Calculated properties

MoFeSbO6 in P4_2nm / r2SCAN+U / ΔHf: -1.8 eV per atom